First-principles data

Compound  Space group  System  Method  Remark  Result
hexagonal lanthanum(III) oxide  P-3m1  substitutional carbon impurity at the lanthanum site (C_{La}), N↑ − N↓ equivalent to 1 μB at q = 0 and 0 μB at q = -1, higher-lying local minimum at q = 0  HSE06 hybrid DFT  it has rearranged away from the named sites; one charge is never the lowest (negative U); one vibration describes it poorly; such values missed their lab check  Huang Rhys factor (charge 0, from the geometry of charge -1) 56; effective phonon energy (charge 0, along the 0/-1 configuration coordinate) 31 meV; Huang Rhys factor (charge -1, from the geometry of charge 0) 42; effective phonon energy (charge -1, along the 0/-1 configuration coordinate) 44 meV
H-terminated Ge(110) (one H per top Ge atom) with 4.4 H per nm² additionally adsorbed  -  reaction 1/2 H2(g) → H(surface), 1.36 nm² surface cell  rev-vdW-DF2//r²SCAN+rVV10  r2SCAN+rVV10 missed its lab check on metals; a rebuilt layer, which a real surface needn't reach  mean reaction energy (from zero up to this coverage) 0.20 eV
one Nb atom on suspended single-layer 1T-HfSe₂ with a closest-spaced pair of V_Se, one per face  -  at its landing site  r²SCAN+rVV10  -  Bader charge of Nb 0.08 e; shortest Nb-Se distance 2.56 Å; shortest Nb-Hf distance 2.78 Å
adsorbed CHN(CH)CHCHN on Co/Si-terminated CoSi₂(110)  -  -  rev-vdW-DF2  -  shortest bond from adsorbate C to surface Si 1.85 Å; shortest bond from adsorbate C to surface Co 2.17 Å; shortest bond from adsorbate N to surface Si 1.77 Å; longest C-N bond length within the adsorbate 1.44 Å; C-C bond length within the adsorbate 1.34 Å
gaseous Ni(CO)2  -  name: dicarbonylnickel  ωB97M-V//ωB97X-D3(BJ)  the double hybrid and the other functionals disagree  adiabatic electron affinity 0.46 eV
amorphous Si₂N₂O surface with NH₂, OH and NH densities of 1.7, 3.4 and 3.4 nm⁻², respectively  -  O atom (in O2; bonded to O, and to Si of the surface) of reacted O3 (split into O2 (on Si) and H2NO (with NH2 from the slab, with no bond to the surface)), adsorbed at an areal density of 0.85/nm²  PBEsol ΔSCF on r²SCAN+rVV10 geometries  its lab check passed, but had no case like this; one small patch, and a learned potential made the glass; the surface is metastable, as it has a lower form; other products may be lower  core-level O 1s binding energy (from the vacuum level of the adsorbate-free surface, calibrated to one measured line) 538.17 eV; core-level O 1s binding-energy shift (relative to the substrate's own line) 1.82 eV
bare TiN(100)  -  surface Ti atom (bonded to 5 N, and to C of the adsorbate; 0.1 Å above the adsorbate-free surface's top heavy atom) beside the adsorbed product of the step AlMe3 → AlMe2* + Me*, coverage 0.86 per nm²  PBEsol ΔSCF on r²SCAN+rVV10 geometries  its lab check passed, but had no case like this; the program warned about the relaxation's electronic state; its calibration, in a metal, may not carry over; the product may have lower forms  core-level Ti 2p3/2 binding energy (from the Fermi level, calibrated to one measured line) 455.00 eV
one additional F atom incorporated in an amorphous W₆₄B₂₀N₁₆ matrix  -  most stable site in one supercell, with W atoms at 2.10, 2.38 and 2.39 Å  r2SCAN meta-GGA  a most stable site has a host atom moved to another place, and a lower one may have been missed; a learned potential made the glass  vibrational frequency of F in the fixed host (lowest of three modes) 144 cm⁻¹; vibrational frequency of F in the fixed host (middle of three modes) 227 cm⁻¹; vibrational frequency of F in the fixed host (highest of three modes) 393 cm⁻¹
perovskite SrTiO₃:Bi,Sc (4 Bi_Sr + 4 Sc_Ti per 8 f.u.)  -  single SQS, fully relaxed, space group Cc, pseudocubic a ≤ b ≤ c  DFT (PBEsol)  the same calculation in PBEsol on the r2SCAN+rVV10 structure missed its lab check  optical permittivity along a 5.84; optical permittivity along b 5.71; optical permittivity along c 5.71
H-passivated diamond(111) with a single H on each top-layer C  -  band of the rock of CH3 bonded to N (the highest in wavenumber of 4 such; 3 modes per cell) at the reacting site after the step C-H* + Hf(NMe2)4 → C-Hf(NMe2)3* + HNMe2, cell area 0.9 nm²  DFT (PBEsol)  not checked against measurements; the product may have lower forms  infrared intensity (per cell, field normal to the surface) 13 km/mol
Ru(0001) (clean surface)  -  surface Ru atom (bonded to H and 9 Ru, and to C of the adsorbate; level with the adsorbate-free surface's top heavy atom; one of 2 alike) beside intact adsorbed Pt(MeCp)Me3, adsorbed at an areal density of 0.99/nm²  RPBE ΔSCF on r²SCAN+rVV10 geometries  its lab check passed, but had no case like this; partly dissociated, with a bond stretched by over 18%; at best metastable, as a reacted form is lower  core-level Ru 3d5/2 binding energy (from the Fermi level, calibrated to one measured line) 279.73 eV; core-level Ru 3d5/2 binding-energy shift (relative to the substrate's own line) -0.26 eV
GaP (F-43m) with Ge on 6.25% of the P sites (1.5×10²¹ cm⁻³)  -  periodic array of neutral dopants, at the undoped r2SCAN lattice, no spin-orbit coupling  TASK on r²SCAN geometries  the same calculation in HSE06 missed its lab check  calculated change in the band gap (undoped host with as many holes in jellium) 0.047 eV; optical effective mass (undoped host with as many holes in jellium) 0.465 m_e; unscreened plasma energy (undoped host with as many holes in jellium) 2.14 eV
hydroxylated monoclinic ZrO2(001), with 7.5 bridging OH per nm²  -  Hf atom (in C6H18HfN3; bonded to 3 N, and to 3 O of the surface) of the adsorbed product of the step O-H* + Hf(NMe2)4 → O-Hf(NMe2)3* + HNMe2, coverage 0.93 per nm²  HSE06 ΔSCF on r²SCAN+rVV10 geometries  not checked against measurements; the product may have lower forms; less sure for a transition metal in a compound  core-level Hf 4f7/2 binding-energy shift (relative to Hf bonded to 4 N in gaseous Hf(NMe2)4) 0.22 eV
the aqueous cleavage of the Si-H bond of Si(SiH3)F2-H (a cluster model of silicon) by acid hydrolysis with H3O⁺  -  3 further explicit waters, etchant at 1 mol/L, associative path  DLPNO-CCSD(T)/CBS//B3LYP-D4 plus ωB97M-V/SMD solvation  this method missed its lab check; probably too high, as the hydronium must stay beside the bond  Gibbs energy barrier at 25 °C (largest rise from the reactants or any minimum reached first) 113.7 kJ/mol; log10 of the Eyring rate per bond in s⁻¹ (25 °C, 1 mol/L of etchant) -7.1
cubic iridium  Fm-3m  ledge along [1-12] on the (110)-oriented surface, 10-fold coordinated Ir atom (neighbors within 3.25 Å) on the stepped (11 9 -1) surface with 11.1 Å wide terraces and unreconstructed single-layer steps  DFT (PBEsol)  -  outward displacement from the bulk site (normal to the vicinal surface) 0.02 Å; mean change in its bond lengths from the bulk -0.5 %; centre of its occupied d states (relative to the Fermi level) -3.41 eV
complex of hydrogen with silicon-site phosphorus close to where SiO₂ meets (001)-oriented Si  -  2.7 Å deep in Si, measured from interface 1  HISS  one site in one model; one charge is only metastable; includes a wider rearrangement of the stack; its depth differs with its charge; the same calculation in HSE06 missed its lab check  transition level above valence band of Si (+2/0) -0.52 eV; transition level above valence band of Si (+1/0) -1.47 eV